compound & symmetry & functional & remark & result \\
\hline
Cu3 Mg1 O14 V4 & P1 & Boltzmann equation in r2SCAN+U & without scattering by spins & lattice thermal conductivity anisotropy κ$_{max}$/κ$_{min}$ at 300 K (r2SCAN+U) 1.83; lattice thermal conductivity along the least conductive direction at 300 K (r2SCAN+U) 1.02 W/m·K; r2SCAN+U BTE lattice thermal conductivity κ$_{lat}$ at 300 K, averaged over x, y and z 1.55 W/m·K \\
Li3 Mn1 O3 & P4$_{2}$/mnm & HSE06 & - & calculated band-gap energy 4.01 eV \\
Ge3 Mg1 Pr2 & Pnma & Meep, on r2SCAN & - & wire-grid PER at 193 nm 15.0 dB; TM transmittance of the wire-grid polarizer at 193 nm 30 % \\
Ba1 Cu2 Ga1 & R$\bar{3}$m & r2SCAN & - & r2SCAN resistivity of a square wire of width 8 nm at 300 K, including any spin-orbit correction 22.9 μΩ·cm; r2SCAN Drude scattering time τ of electrons at 300 K, including any SOC correction 8.1 fs; phonon-limited resistivity at 77 K from the Ziman formula (r2SCAN, including any spin-orbit correction) 4.78 μΩ·cm; plasma frequency ω$_{p}$ (r²SCAN, with any spin-orbit correction) 5.22 eV; r2SCAN phonon-limited temperature coefficient of resistivity α at 300 K with any correction for spin-orbit coupling 0.343 % per K; ratio of the resistivity along the least conductive direction to that along the most conductive 9.10 \\